Calculated properties

WMoS3Te (P3m1), neutral S vacancy (site 5 of 6), 36-atom cell by PBE+D3(BJ) → net μ_spin per cell 0.070 μ_B, largest on-site spin moment 0.018 μ_B
SnSe2O6 (P2_1/c), N at the O position (site 2 of 3), 4.17% N by DFT (PBE) → net μ_spin per cell 1 μ_B, largest on-site spin moment 0.883 μ_B
Bi2Sb2SeTe5, neutral Te on the Sb site (next to 6 Te) in a sheet, 20-atom cell by r2SCAN meta-GGA (remark: doubtful) → net μ_spin per cell 0.333 μ_B, largest on-site spin moment 0.104 μ_B
ordered Ge0.5Si2.5N4 (I-4), Bi at the Si position (site 1 of 2), 1 in 10 by PBE+D3(BJ) → net μ_spin per cell 0.981 μ_B, largest on-site spin moment 0.182 μ_B
Zn3Cd2S3Te2 (R3m), In at the Cd position (next to 1 S and 3 Te), 25% In by DFT (PBE) (remark: doubtful) → net μ_spin per cell 0.389 μ_B, largest on-site spin moment 0.059 μ_B
CrNaSe2 (R-3m), Pt at the Cr position, 25% Pt by RPBE (remark: doubtful: the moment doesn't fit the electron count, so bands are partly filled on this k-mesh) → net μ_spin per cell 8.685 μ_B, largest on-site spin moment 3.307 μ_B
CdNa6Cl8 (Fm-3m), neutral Cd on the Na site, 30-atom cell by DFT (PBE) (remark: doubtful: the moment doesn't fit the electron count, so bands are partly filled on this k-mesh) → net μ_spin per cell 0.890 μ_B, largest on-site spin moment 0.313 μ_B
Cd3SeTe2 (Cm), Sb at the Se position, 1 in 5 by HSE06 hybrid DFT (remark: doubtful) → net μ_spin per cell 1 μ_B